formula; space group; system; experiment; functional; calculated bandgap energy [eV]
orthorhombic Ti2ZrBa3O9; Amm2, orthorhombic; at 6 GPa; -; PBEsol; 2.14
tetragonal ordered Sc2Sn0.5Si0.5S; I-4m2, tetragonal; -; -; HSE06; 0.00
cubic Co4RuZr; F-43m, cubic; ε_biax = +2% in the (001) plane, all other strains zero; -; r2SCAN; 0.00
tetragonal Fe2B (iron hemiboride); I4/mcm, tetragonal; at 1.5 GPa; Fe2B (I4/mcm) at ambient pressure: band gap = 0 eV (a metal, no gap); LDA; 0.00